Relaxed structures from a DFT study of interstitial Cu at the As core of the 30° Shockley partial in AlAs (F-43m)

They can include metastable forms and reference structures, such as a clean host or a free molecule. Learned potentials proposed many of the starting structures, and made any amorphous part.

The defect in the dipole's cell (Al288As288Cu, charge -3), relaxed in r2SCAN:
577
Lattice="21.4726 -19.6914 0.9582 20.3661 19.6914 -0.876 0 0 16.0645" pbc="T T T"
As 12.512 9.414 -0.371
Al 28.778 10.271 -0.309
As 17.218 6.139 -0.202
As 24.193 6.14 -0.172
Al 19.54 6.953 -0.169
Al 26.504 6.964 -0.227
As 19.519 9.413 -0.18
As 26.474 9.419 -0.228
Al 14.847 10.226 -0.248
Al 21.841 10.236 -0.174
As 14.873 12.692 -0.221
Al 24.169 13.525 -0.164
Al 17.275 3.677 -0.137
Al 24.26 3.683 -0.117
As 21.848 12.693 -0.135
Al 17.207 13.508 -0.144
As 17.265 15.968 -0.052
As 24.207 15.979 -0.08
Al 15.139 0.401 0.01
Al 19.6 16.804 -0.024
As 12.853 -0.436 0.073
Al 12.967 -2.894 0.243
Al 26.905 -2.864 0.226
As 29.34 -6.957 0.389
Al 10.725 -6.191 0.426
As 10.692 -3.757 0.41
As 31.687 -3.6 0.375
Al 31.668 -6.087 0.479
As 8.405 -6.983 0.604
Al 6.162 -2.856 0.755
Al 34.042 -2.82 0.834
As 6.259 -0.402 0.973
Al 3.987 0.413 0.985
As 41.23 -0.424 1.093
Al 38.948 0.413 1.146
As 34.2 -0.375 1.234
As 4.244 2.875 1.235
Al 6.625 3.632 1.336
As 6.663 6.114 1.405
Al 34.541 3.752 1.483
As 34.585 6.2 1.515
As 32.232 3.024 1.639
Al 9.007 6.912 1.566
Al 11.344 10.258 1.615
As 11.433 2.805 1.691
As 13.706 6.131 1.715
Al 29.955 7.023 1.66
As 29.941 9.463 1.678
Al 13.749 3.661 1.793
Al 27.722 3.69 1.831
As 20.713 6.137 1.845
As 27.665 6.15 1.774
Al 16.033 6.949 1.793
Al 23.028 6.957 1.836
As 16.023 9.413 1.771
As 22.999 9.412 1.829
Al 18.351 10.23 1.826
Al 25.315 10.236 1.79
As 25.308 12.685 1.829
As 30.074 -0.43 1.921
As 18.465 2.864 1.888
As 25.421 2.862 1.896
Al 20.777 3.679 1.902
As 18.367 12.691 1.864
Al 20.694 13.516 1.883
As 16.322 -0.416 2.034
As 23.257 -0.421 2.038
Al 18.61 0.407 2.02
Al 25.559 0.405 2.006
As 20.741 15.973 1.971
Al 23.07 16.813 1.952
Al 11.721 0.371 2.11
As 18.748 -16.815 2.219
Al 21.07 -15.988 2.19
Al 21.138 -6.148 2.25
As 21.081 -3.691 2.175
Al 16.428 -2.872 2.177
Al 23.395 -2.877 2.182
As 21.142 -13.525 2.259
Al 16.528 -12.686 2.311
Al 23.471 -12.711 2.275
As 16.532 -10.232 2.328
As 23.492 -10.247 2.293
Al 18.845 -9.419 2.286
Al 25.825 -9.445 2.345
As 18.824 -6.962 2.261
As 25.813 -6.979 2.304
Al 14.181 -6.156 2.317
As 14.138 -3.707 2.25
As 28.095 -3.693 2.274
Al 30.416 -2.832 2.311
As 9.55 -0.599 2.263
Al 32.204 0.672 2.307
Al 11.898 -9.441 2.43
As 11.885 -7.005 2.421
Al 28.14 -6.154 2.373
As 30.496 -10.289 2.477
As 32.836 -6.949 2.519
Al 9.585 -2.986 2.492
Al 7.253 -6.172 2.639
Al 35.18 -6.161 2.735
As 7.26 -3.739 2.731
As 35.233 -3.699 2.824
Al 37.588 -2.888 2.922
As 2.816 -0.415 2.978
Al 0.538 0.417 3.039
As 37.796 -0.432 3.133
Al 7.483 0.345 3.073
Al 35.501 0.372 3.228
As 7.811 2.806 3.358
As 35.657 2.854 3.45
Al 33.43 7.015 3.538
Al 10.189 3.563 3.65
As 10.181 6.065 3.604
As 12.512 9.414 3.646
Al 31.141 3.834 3.679
As 31.102 6.266 3.666
Al 12.505 6.93 3.701
Al 28.782 10.261 3.707
As 14.965 2.858 3.831
As 28.887 2.864 3.828
As 17.22 6.14 3.814
As 24.194 6.139 3.843
Al 19.541 6.954 3.848
Al 26.504 6.968 3.787
As 19.52 9.413 3.836
As 26.474 9.419 3.787
Al 14.845 10.231 3.769
Al 21.841 10.235 3.843
As 14.867 12.699 3.797
As 21.949 2.859 3.921
Al 17.278 3.679 3.88
Al 24.254 3.682 3.897
As 21.848 12.691 3.881
Al 17.203 13.512 3.875
Al 24.168 13.523 3.854
As 24.206 15.975 3.935
As 19.784 -0.415 4.043
As 26.689 -0.421 4.046
Al 15.172 0.401 4.041
Al 22.082 0.402 4.031
Al 28.99 0.385 3.966
As 17.256 15.972 3.972
Al 19.593 16.806 3.994
As 12.917 -0.437 4.117
As 22.218 -16.811 4.189
Al 17.594 -15.994 4.241
Al 24.564 -15.995 4.208
As 17.6 -3.689 4.193
As 24.577 -3.7 4.213
Al 19.903 -2.871 4.17
Al 26.896 -2.87 4.249
As 17.668 -13.529 4.304
As 24.631 -13.529 4.283
Al 19.985 -12.707 4.273
As 20.003 -10.245 4.292
Al 15.371 -9.415 4.344
Al 22.325 -9.43 4.296
As 15.348 -6.966 4.323
As 22.309 -6.969 4.267
Al 24.633 -6.16 4.296
Al 17.654 -6.144 4.266
Al 12.974 -2.893 4.263
Al 26.979 -12.745 4.367
As 27.001 -10.266 4.365
As 13.063 -10.235 4.428
As 29.343 -6.956 4.405
As 31.699 -3.592 4.387
Al 29.333 -9.44 4.463
Al 10.74 -6.22 4.459
Al 31.671 -6.084 4.493
As 10.728 -3.809 4.473
As 8.41 -6.993 4.622
Al 34.076 -2.853 4.837
Al 6.159 -2.85 4.78
Al 32.27 0.672 4.895
As 6.246 -0.409 5.046
Al 3.988 0.41 5.004
As 41.202 -0.42 5.112
Al 38.91 0.411 5.178
As 34.402 -0.444 5.27
As 4.248 2.872 5.253
Al 6.636 3.612 5.369
As 6.667 6.102 5.426
Al 34.563 3.757 5.479
As 34.593 6.203 5.524
Al 9.007 6.911 5.583
Al 11.343 10.258 5.631
As 11.433 2.785 5.709
As 32.274 3.003 5.659
As 13.705 6.126 5.73
Al 29.951 7.03 5.693
As 29.94 9.468 5.704
As 9.454 -0.577 5.829
Al 13.74 3.652 5.807
Al 27.714 3.694 5.821
As 27.661 6.153 5.788
Al 16.031 6.946 5.808
As 16.022 9.411 5.785
As 23 9.412 5.846
Al 18.35 10.228 5.841
Al 25.316 10.238 5.807
As 25.311 12.687 5.845
As 18.469 2.865 5.906
As 25.414 2.862 5.909
Al 20.779 3.68 5.92
As 20.715 6.138 5.862
Al 23.03 6.957 5.852
As 18.367 12.687 5.878
Al 20.693 13.514 5.897
As 30.269 -0.364 5.966
Al 18.624 0.408 6.044
Al 25.528 0.405 6.033
As 20.74 15.971 5.984
Al 23.067 16.811 5.963
As 16.34 -0.416 6.064
As 23.236 -0.424 6.058
Al 11.637 0.316 6.086
As 18.737 -16.816 6.236
Al 21.063 -15.989 6.204
As 21.078 -3.693 6.192
Al 16.433 -2.872 6.198
Al 23.391 -2.879 6.2
As 21.14 -13.525 6.274
Al 16.533 -12.683 6.324
Al 23.47 -12.71 6.29
As 16.534 -10.231 6.344
As 23.494 -10.244 6.308
Al 18.846 -9.418 6.302
As 18.823 -6.962 6.277
As 25.821 -6.971 6.319
Al 14.184 -6.154 6.338
Al 21.137 -6.149 6.266
As 14.145 -3.705 6.272
As 28.12 -3.671 6.287
Al 30.447 -2.795 6.323
Al 25.828 -9.439 6.359
Al 28.15 -6.139 6.388
As 30.496 -10.29 6.493
Al 11.902 -9.448 6.457
As 11.894 -7.017 6.455
As 32.833 -6.949 6.536
Al 9.567 -2.875 6.463
Al 7.257 -6.164 6.652
As 7.269 -3.734 6.746
Al 35.176 -6.161 6.76
As 35.219 -3.698 6.864
Al 37.572 -2.88 6.947
As 2.803 -0.417 6.985
Al 0.533 0.419 7.045
Al 7.643 0.286 7.135
As 37.747 -0.42 7.182
Al 35.453 0.436 7.31
As 7.825 2.783 7.388
As 35.655 2.895 7.478
As 10.184 6.069 7.619
Al 33.432 6.995 7.554
Al 10.188 3.568 7.655
Al 31.117 3.766 7.672
As 31.112 6.213 7.673
Al 12.506 6.932 7.714
As 12.513 9.415 7.662
Al 28.779 10.272 7.724
As 14.961 2.857 7.844
As 28.851 2.886 7.835
As 17.218 6.139 7.83
Al 26.504 6.964 7.806
As 26.475 9.418 7.804
Al 14.847 10.226 7.784
As 14.873 12.692 7.811
Al 29.022 0.436 7.918
As 21.954 2.86 7.939
Al 17.274 3.677 7.895
Al 24.26 3.684 7.915
As 24.193 6.14 7.861
Al 19.54 6.953 7.863
As 19.518 9.412 7.852
Al 21.84 10.234 7.858
As 21.845 12.691 7.897
Al 17.206 13.508 7.888
Al 24.165 13.522 7.867
As 26.723 -0.413 8.034
Al 15.137 0.398 8.045
As 17.263 15.967 7.979
As 24.196 15.974 7.951
Al 19.597 16.804 8.006
As 12.87 -0.435 8.109
As 19.789 -0.416 8.067
Al 22.083 0.403 8.057
As 22.216 -16.809 8.202
Al 24.562 -15.993 8.218
As 17.604 -3.693 8.213
As 24.583 -3.695 8.227
Al 19.905 -2.872 8.189
Al 17.601 -15.986 8.262
As 17.669 -13.522 8.322
As 24.629 -13.527 8.297
Al 19.987 -12.704 8.289
As 20.005 -10.242 8.308
Al 22.327 -9.427 8.311
As 15.35 -6.971 8.341
As 22.311 -6.966 8.282
Al 24.636 -6.156 8.31
Al 17.655 -6.147 8.285
Al 12.962 -2.885 8.274
Al 26.904 -2.864 8.258
Al 26.978 -12.742 8.376
As 13.064 -10.253 8.449
As 26.999 -10.264 8.379
Al 15.37 -9.422 8.361
As 29.34 -6.957 8.421
As 10.701 -3.765 8.449
As 31.687 -3.599 8.407
Al 29.332 -9.44 8.477
Al 10.728 -6.185 8.462
Al 31.668 -6.087 8.511
As 8.409 -6.985 8.637
Al 6.15 -2.865 8.787
Al 34.042 -2.82 8.866
As 6.212 -0.417 9.016
Al 3.962 0.42 9.005
As 41.223 -0.424 9.123
Al 38.944 0.413 9.178
As 34.202 -0.376 9.267
As 4.245 2.878 9.265
Al 6.635 3.626 9.368
As 6.664 6.112 9.438
Al 34.541 3.751 9.516
As 34.586 6.198 9.55
Al 9.007 6.914 9.595
Al 11.344 10.259 9.646
As 11.433 2.795 9.72
As 32.232 3.024 9.672
As 13.706 6.128 9.745
Al 29.956 7.022 9.692
As 29.942 9.462 9.71
Al 13.742 3.655 9.821
As 27.665 6.15 9.807
Al 16.032 6.947 9.825
As 16.022 9.412 9.803
Al 25.315 10.238 9.821
As 9.426 -0.549 9.859
As 18.466 2.864 9.92
As 25.422 2.862 9.929
Al 20.777 3.679 9.935
Al 27.723 3.69 9.864
As 20.713 6.137 9.877
Al 23.028 6.957 9.869
As 22.999 9.412 9.861
Al 18.35 10.229 9.858
As 18.365 12.69 9.896
As 25.31 12.687 9.859
Al 20.691 13.515 9.914
As 30.075 -0.43 9.954
Al 25.561 0.405 10.04
As 20.735 15.972 10.003
Al 23.062 16.813 9.978
As 16.325 -0.416 10.066
As 23.259 -0.421 10.073
Al 11.624 0.331 10.086
Al 18.612 0.407 10.055
Al 21.067 -15.987 10.22
As 21.083 -3.691 10.209
Al 16.427 -2.871 10.21
Al 23.397 -2.877 10.216
As 18.745 -16.815 10.251
As 21.141 -13.524 10.29
Al 16.528 -12.687 10.344
Al 23.47 -12.71 10.305
As 23.492 -10.246 10.323
Al 18.846 -9.419 10.319
As 18.825 -6.963 10.295
As 25.813 -6.977 10.335
Al 21.139 -6.149 10.283
As 14.139 -3.705 10.281
As 28.095 -3.692 10.307
Al 30.417 -2.832 10.343
Al 32.205 0.672 10.34
As 16.533 -10.233 10.362
Al 25.824 -9.442 10.373
Al 14.181 -6.153 10.35
Al 28.14 -6.153 10.405
As 30.496 -10.287 10.509
Al 11.899 -9.44 10.465
As 11.887 -7.005 10.455
Al 9.554 -2.866 10.452
As 32.836 -6.949 10.551
Al 7.255 -6.165 10.666
Al 35.18 -6.161 10.767
As 7.265 -3.735 10.758
As 35.233 -3.699 10.856
Al 37.588 -2.888 10.955
As 2.801 -0.414 11.003
Al 7.534 0.326 11.043
Al 0.527 0.418 11.07
As 37.797 -0.433 11.168
Al 35.502 0.371 11.262
As 7.808 2.799 11.392
As 35.658 2.853 11.484
As 10.181 6.069 11.635
Al 33.431 7.015 11.572
Al 10.181 3.568 11.661
Al 31.141 3.834 11.712
As 31.102 6.266 11.699
Al 12.505 6.931 11.729
As 12.513 9.415 11.678
Al 28.782 10.262 11.737
As 17.219 6.138 11.846
Al 26.504 6.969 11.819
As 26.474 9.421 11.819
Al 14.846 10.231 11.8
As 14.868 12.7 11.829
As 14.961 2.858 11.86
As 28.887 2.864 11.861
Al 17.276 3.677 11.911
Al 24.254 3.682 11.929
As 24.194 6.14 11.875
Al 19.54 6.952 11.879
As 19.519 9.412 11.868
Al 21.84 10.234 11.874
As 21.845 12.69 11.912
Al 17.203 13.512 11.908
Al 24.166 13.52 11.881
Al 28.991 0.386 11.999
As 21.949 2.859 11.953
As 17.256 15.972 12.005
As 24.193 15.973 11.964
Al 19.593 16.806 12.027
As 12.878 -0.438 12.102
As 19.782 -0.415 12.078
As 26.691 -0.421 12.079
Al 15.144 0.4 12.053
Al 22.082 0.402 12.065
As 22.214 -16.81 12.219
Al 24.559 -15.991 12.232
As 17.6 -3.69 12.227
As 24.578 -3.7 12.246
Al 19.903 -2.871 12.203
Al 17.594 -15.995 12.274
As 17.668 -13.53 12.337
As 24.629 -13.525 12.314
Al 19.986 -12.707 12.305
As 20.004 -10.245 12.325
Al 22.326 -9.43 12.328
As 22.31 -6.97 12.3
Al 24.634 -6.16 12.329
Al 17.655 -6.144 12.3
Al 12.966 -2.888 12.285
Al 26.897 -2.87 12.282
Al 26.975 -12.735 12.389
As 26.999 -10.259 12.395
Al 15.372 -9.415 12.377
As 15.349 -6.965 12.355
As 29.343 -6.955 12.437
As 10.7 -3.768 12.441
As 31.7 -3.591 12.419
As 13.063 -10.234 12.463
Al 29.333 -9.437 12.494
Al 10.728 -6.192 12.47
Al 31.672 -6.083 12.526
As 8.409 -6.991 12.649
Al 6.145 -2.869 12.793
Al 34.077 -2.852 12.87
Al 32.271 0.672 12.928
As 6.221 -0.414 13.004
Al 3.965 0.423 13.021
As 41.204 -0.42 13.151
Al 38.912 0.411 13.213
As 34.403 -0.444 13.303
As 4.242 2.88 13.28
Al 6.624 3.644 13.374
Al 34.563 3.757 13.512
As 6.661 6.123 13.452
As 34.594 6.203 13.557
Al 9.007 6.915 13.612
As 11.431 2.801 13.733
As 32.274 3.003 13.692
Al 29.951 7.032 13.725
As 29.939 9.471 13.735
Al 11.344 10.259 13.662
As 9.455 -0.567 13.756
Al 13.745 3.658 13.836
As 13.705 6.129 13.761
As 27.661 6.154 13.82
Al 16.032 6.947 13.84
As 16.023 9.412 13.817
Al 25.315 10.236 13.838
As 18.466 2.863 13.937
As 25.414 2.863 13.941
Al 27.714 3.695 13.853
As 20.714 6.137 13.894
Al 23.029 6.956 13.884
As 22.999 9.412 13.878
Al 18.351 10.228 13.873
As 18.368 12.688 13.91
As 25.308 12.687 13.876
Al 20.694 13.514 13.93
As 30.269 -0.363 13.998
Al 20.778 3.678 13.952
As 20.743 15.972 14.017
Al 23.07 16.812 13.997
As 16.317 -0.415 14.084
As 23.236 -0.425 14.091
Al 11.667 0.349 14.082
Al 18.61 0.406 14.072
Al 25.528 0.405 14.065
Al 21.063 -15.989 14.237
As 21.078 -3.693 14.224
Al 16.427 -2.871 14.227
Al 23.391 -2.879 14.233
As 18.738 -16.816 14.269
As 21.14 -13.525 14.307
Al 23.47 -12.709 14.322
As 23.494 -10.244 14.34
Al 18.847 -9.418 14.335
As 18.824 -6.963 14.31
Al 21.138 -6.15 14.299
As 14.135 -3.702 14.297
As 28.121 -3.671 14.32
Al 16.534 -12.683 14.357
As 16.535 -10.231 14.376
Al 25.827 -9.438 14.391
As 25.822 -6.969 14.352
Al 14.181 -6.152 14.367
Al 28.151 -6.139 14.42
Al 30.447 -2.795 14.356
As 30.496 -10.288 14.525
Al 11.897 -9.435 14.484
As 11.884 -6.998 14.471
Al 9.548 -2.917 14.451
As 32.834 -6.949 14.568
Al 7.253 -6.172 14.679
Al 35.176 -6.16 14.793
As 7.254 -3.737 14.768
As 35.22 -3.697 14.897
Al 37.573 -2.88 14.981
As 2.821 -0.415 15.022
Al 7.497 0.36 15.029
Al 0.544 0.417 15.082
As 37.748 -0.42 15.217
Al 35.454 0.436 15.343
As 7.804 2.815 15.395
As 35.656 2.895 15.51
Al 33.431 6.999 15.584
Al 10.183 3.567 15.681
Al 31.117 3.767 15.703
As 10.181 6.067 15.652
As 31.111 6.215 15.704
Al 12.506 6.931 15.747
Al 29.022 0.436 15.95
As 14.958 2.858 15.877
As 28.851 2.886 15.867
Cu 9.584 -0.646 16.045
As 21.953 2.86 15.971
As 19.782 -0.417 16.094
As 26.723 -0.413 16.066
Al 22.078 0.402 16.086
As 22.217 -16.81 16.234
As 17.599 -3.692 16.242
Al 19.902 -2.872 16.219
Al 17.602 -15.986 16.296
Al 24.561 -15.993 16.252
As 24.629 -13.527 16.331
Al 19.988 -12.704 16.323
As 20.006 -10.242 16.341
Al 22.327 -9.428 16.344
As 22.312 -6.967 16.315
Al 24.636 -6.156 16.344
Al 17.653 -6.147 16.315
As 24.584 -3.695 16.259
As 17.67 -13.522 16.355
Al 26.975 -12.737 16.41
As 26.999 -10.261 16.413
Al 15.369 -9.421 16.392
As 15.347 -6.97 16.37
As 13.061 -10.247 16.475
Al 29.332 -9.439 16.51
